Calculated properties

NaLi2AgI4 in Aem2, orthorhombic by HSE => Voigt–Reuss–Hill shear modulus 4.22 GPa, E_Hill 11.62 GPa, Poisson's ratio (Voigt–Reuss–Hill average) 0.377, longitudinal wave speed c_L in a polycrystal 2.398 km s⁻¹, speed of sound (shear waves, polycrystal) 1.065 km s⁻¹, elastic Debye temperature θ_D 107.9 K
ScGa2CrO6 in R3 by HSE => Voigt–Reuss–Hill shear modulus 95.54 GPa, E_Hill 249.5 GPa, elastic stiffness constant C11 370.3 GPa, elastic stiffness constant C12 175.9 GPa, elastic stiffness constant C13 132.3 GPa, elastic stiffness constant C33 319.4 GPa
TlIn3ZrTe4 in P-1 by MACE-MPA-0 (machine-learned potential) => Voigt–Reuss–Hill shear modulus 8.56 GPa, E_Hill 21.96 GPa, frequency of the highest optical mode at Γ in the computed cell 136.3 cm-1, Poisson's ratio (Voigt–Reuss–Hill average) 0.283, longitudinal wave speed c_L in a polycrystal 2.105 km s⁻¹, speed of sound (shear waves, polycrystal) 1.157 km s⁻¹
HfTa3WC5 in I4mm, tetragonal by PET-OMat-S (machine-learned potential) => Voigt–Reuss–Hill shear modulus 180.9 GPa, E_Hill 452.4 GPa, elastic stiffness constant C11 540.6 GPa, elastic stiffness constant C12 232.7 GPa, elastic stiffness constant C13 129.9 GPa, elastic stiffness constant C33 656.4 GPa
Y6Co3PdAu2C3 in C2/m by PET-OMat-S (machine-learned potential) => Voigt–Reuss–Hill shear modulus 53.19 GPa, E_Hill 137.8 GPa, frequency of the highest optical mode at Γ in the computed cell 815.1 cm-1, Y2CoPdC–Y2CoAuC mixing energy (P4/mmm endmembers as reference) -1.005 meV/atom, Poisson's ratio (Voigt–Reuss–Hill average) 0.296, longitudinal wave speed c_L in a polycrystal 4.901 km s⁻¹
YHBrI in P-3m1 by SevenNet-0+D3(BJ) (machine-learned potential) => Voigt–Reuss–Hill shear modulus 12.99 GPa, E_Hill 33.85 GPa, elastic stiffness constant C11 86.42 GPa, elastic stiffness constant C12 28.73 GPa, elastic stiffness constant C13 6.27 GPa, elastic stiffness constant C33 35.41 GPa
La3Au2Ag3 in P-62m, hexagonal by PET-MAD-S 1.6 (machine-learned potential) => Voigt–Reuss–Hill shear modulus 20.50 GPa, E_Hill 55.24 GPa, elastic stiffness constant C11 84.27 GPa, elastic stiffness constant C12 41.85 GPa, elastic stiffness constant C13 51.92 GPa, elastic stiffness constant C33 84.71 GPa
Cd4ZnHgS3Te3 in Cm, monoclinic by Stillinger-Weber (force field) => Voigt–Reuss–Hill shear modulus 24.23 GPa, E_Hill 63.14 GPa, frequency of the highest optical mode at Γ in the computed cell 391.8 cm-1, Cd4Hg2S3Te3–Cd4Zn2S3Te3 mixing energy (Cm endmembers as reference) -4.371 meV/atom, Poisson's ratio (Voigt–Reuss–Hill average) 0.303, longitudinal wave speed c_L in a polycrystal 3.814 km s⁻¹
RhAg8 in I4/mmm, tetragonal by PET-OMAD-S (machine-learned potential) => Voigt–Reuss–Hill shear modulus 41.81 GPa, E_Hill 112.8 GPa, elastic stiffness constant C11 193.4 GPa, elastic stiffness constant C12 73.81 GPa, elastic stiffness constant C13 108.2 GPa, elastic stiffness constant C33 156.5 GPa
LaScPt2O8 in P-1 by SevenNet-l3i5 (machine-learned potential) (remark: doubtful: it relaxed to a cell whose proportions differ from the given one's by over 8%) => Voigt–Reuss–Hill shear modulus 31.64 GPa, E_Hill 83.55 GPa, frequency of the highest optical mode at Γ in the computed cell 698.6 cm-1, LaPtO4–ScPtO4 mixing energy (P-1 endmembers as reference) 33.83 meV/atom, Poisson's ratio (Voigt–Reuss–Hill average) 0.320, longitudinal wave speed c_L in a polycrystal 4.174 km s⁻¹
MoSeTe in Pnnm, orthorhombic by PET-MAD-S 1.6+D3(BJ) (machine-learned potential) => Voigt–Reuss–Hill shear modulus 32.33 GPa, E_Hill 77.16 GPa, Poisson's ratio (Voigt–Reuss–Hill average) 0.193
Ti2Ta2Co4Al5Ni3 in Cm, monoclinic by EAM (force field) => Voigt–Reuss–Hill shear modulus 38.83 GPa, E_Hill 105.8 GPa, frequency of the highest optical mode at Γ in the computed cell 349.1 cm-1, Poisson's ratio (Voigt–Reuss–Hill average) 0.362, longitudinal wave speed c_L in a polycrystal 4.964 km s⁻¹, speed of sound (shear waves, polycrystal) 2.308 km s⁻¹
Mg4Pt2PdAg in R-3m, rhombohedral by PET-OMat-S (machine-learned potential) => Voigt–Reuss–Hill shear modulus 23.95 GPa, E_Hill 66.35 GPa, elastic stiffness constant C11 158.7 GPa, elastic stiffness constant C12 74.92 GPa, elastic stiffness constant C13 55.53 GPa, elastic stiffness constant C33 177.1 GPa
ZnInAsTe in R3m, rhombohedral by GGA-PBEsol => Voigt–Reuss–Hill shear modulus 24.59 GPa, E_Hill 63.77 GPa, elastic stiffness constant C11 91.74 GPa, elastic stiffness constant C12 35.90 GPa, elastic stiffness constant C13 29.74 GPa
TaNb4Si3 in I4/mcm, tetragonal by PET-OMat-S (machine-learned potential) => Voigt–Reuss–Hill shear modulus 96.72 GPa, E_Hill 247.2 GPa, elastic stiffness constant C11 360.9 GPa, elastic stiffness constant C12 116.2 GPa, elastic stiffness constant C13 107.0 GPa, elastic stiffness constant C33 295.8 GPa
Y4GeBiTe2 in P2/m by PET-MAD-S 1.6 (machine-learned potential) => Voigt–Reuss–Hill shear modulus 33.91 GPa, E_Hill 83.87 GPa, frequency of the highest optical mode at Γ in the computed cell 183.2 cm-1, Poisson's ratio (Voigt–Reuss–Hill average) 0.236, longitudinal wave speed c_L in a polycrystal 3.942 km s⁻¹, speed of sound (shear waves, polycrystal) 2.316 km s⁻¹